First-principles data

formula, case, functional, result
low-cristobalite SiO2(101) surface with 4.9 F per 100 Å², "etch step (*O)2SiF2 + HF(g) → (*O)SiF3 + *OH (HF breaking the Si-O back bond; once the site has reacted with 1 HF), A_cell = 1.63 nm²", r²SCAN+rVV10, new Si-F bond length in the product 1.58 Å; new O-H bond length in the product 0.97 Å
Si(100)-(2×1) passivated with one H per dimer atom (two per dimer), "etch step (*O)(*Si)(*SiH)SiF + HF(g) + H2O(g) → (*O)(*Si)SiF2 + *SiH2 + H2O(g) (HF breaking the Si-Si dimer bond, with H2O as the proton's relay; O inserted in one of its back bonds), 1.18 nm² slab cell", r²SCAN+rVV10, new Si–F bond length in the product 1.59 Å; new Si–H bond length in the product 1.48 Å